At the B2GP-PLYP-D3(BJ)//ωB97X-D3(BJ) level, gaseous Mo(NH2)3 (name: triamidomolybdenum) (remark: not checked against measurements; spin-contaminated) shows an EA_adiab of 0.15 eV and an anion vertical detachment energy of 0.12 eV.

According to HSE06 ΔSCF on r2SCAN+rVV10 geometries, a surface Si atom (bonded to 3 Si, and to Cl of the adsorbate; 0.3 Å below the adsorbate-free surface's top heavy atom; one of 4 alike) beside reacted SnCl4 (split into Cl2Sn (on Si) and 2 × Cl (on Si)) on bare Si(100), with buckled dimers (p(2×2)) (coverage 0.85 per nm²) (remark: its lab check passed, but had no case like this; other products may be lower) has a BE(Si 2p3/2) relative to E$_{vac}$ of the surface prior to adsorption (single-line experimental calibration) of 105.20 eV and a Si 2p3/2 CLS relative to the substrate component of 0.91 eV.

At the CCSD(T)//PBE0-D3(BJ) level, the gas-phase reaction SbH2(OtBu) → SbH + tBuOH (remark: not checked against measurements; the products need a change of spin) shows a Δ‡H at 298 K (one step) of 186.4 kJ/mol.

According to PBEsol, wurtzite GaN with Be on 4.17% of the cation sites and Ti on 4.17% of the cation sites (stress-free, one quasi-random Ga44Be2Ti2N48 cell) (remark: the same calculation in r2SCAN+rVV10 missed its lab check) has an in-plane optical dielectric constant (perpendicular to c) of 5.96 and an ε$_∞$ parallel to c of 6.18.

According to HSE06 on r2SCAN geometries, an O atom (bonded to 3 In; 3.74 Å from the defect) at interstitial H (charge -1; as a hydroxyl; nearest metals In at 2.3 Å, Zn at 2.4 Å, In at 2.5 Å, Zn at 2.5 Å and In at 2.7 Å) in non-crystalline In–Ga–Zn oxide with [In]:[Ga]:[Zn] = 4:1:1 (remark: such values missed their lab check; a learned potential made the glass; it may ionize in a larger cell; metals trap two of the electrons, and in HSE06 such forms are almost never as stable as charge +1) has a ¹⁷O C_Q of 2.98 MHz.

At the RPBE//r2SCAN+rVV10 level, the reaction GeH4(g) → GeH3* + H* (dissociative adsorption) at the two atoms of one dimer (bare Ge and bare Ge) on otherwise Cl-covered Ge(001)-2×1 (2.56 nm² cell) (remark: r2SCAN+rVV10 missed its lab check on barriers; other bonds change too; the product isn't quite the equation's) shows a reverse activation energy of 0.36 eV.

At the PBE0-D3(BJ) on r2SCAN+rVV10 geometries level, the reaction Si-O + H2O → Si-OH + H-O of one molecule with one Si-O bond in ordinary-density a-SiO$_2$ constructed with a bond-switching algorithm (at one 1.62 Å bond picked for a low transition state, with the attacked Si bonded to 4 O, and the leaving O to 2 Si at an angle of 122° to the bond) (remark: the glass is a bond-switching model; the attacked bond doesn't fully break) shows a calculated supercell bandgap at the Γ point in the transition state of 8.06 eV and a calculated Γ-point electronic gap of the cell in the reaction's final state of 7.68 eV.

At the rev-vdW-DF2 level, the TiF$_4$ adsorbate on (021)-oriented C49 TiSi$_2$ terminated by its Si plane (lattice constants a < c < b) shows an adsorption-induced change in zero-point energy of 0.01 eV, a Bader charge on the adsorbate (net) of -0.16 e, a ΔΦ (after minus before adsorption) at one adsorbate per 1.36 nm² of 0.35 eV and a maximum harmonic vibrational wavenumber of the adsorbate of 741 cm⁻¹.